Computed values

We ran r2SCAN, on the structure from HSE06, of the electrons alone, at long wavelengths on CuSbTe₂ (P3m1) and found that its index of refraction computed with r²SCAN is 5.705 and its Δn (r2SCAN) is 1.542.
We ran r2SCAN+rVV10 on Na3PO4 (C2) and found that its ΔH_f is -2.36 eV per atom. Measurements on Na3PO4 (P-421c) find a formation enthalpy of -457 kcal/mol (298 K).